Computed values

In₅GaP₆ (No. 156) was studied in r2SCAN, where its electron effective mass equals 0.11 m_0.
Zr₆In₂N (No. 123) (+1% uniaxial strain along [110]) was studied in r2SCAN, where its average DOS within approximately ±0.2 eV of the Fermi level equals 0.934 states/eV per atom, its energy difference ΔE with respect to the unstrained lattice equals 0.617 meV/atom and its uniaxial tensile stress (negative in compression) equals 1.061 GPa.
NiW₃ (No. 225) was studied in PET-OMat-S (machine-learned potential), where its mean atomic volume equals 15.0 A^3/atom.
HfZrTa₆Ge₄ (No. 38) was studied in optB88-vdW (remark: doubtful: it includes the strain energy of another functional's geometry), where its heat of formation equals -0.34 eV/atom.
mercurous iodide (HgI) (No. 139) (at 2 GPa) was studied in G0W0+BSE, where its RI at 589 nm (incl. excitons) equals 3.656.
Within HSE06, Sr2Cr2O5 (Pmmm) is found to have a computed E_gap of 0.00 eV.
Hf₆CoS₂ (No. 189) was studied in HSE06 (remark: doubtful: it includes the strain energy of another functional's geometry), where its heat of formation equals -0.63 eV/atom.
Nb₅Ir₄Pd (No. 123) (-2% uniaxial strain along [001]) was studied in MS0, where its computed E_gap equals 0.00 eV.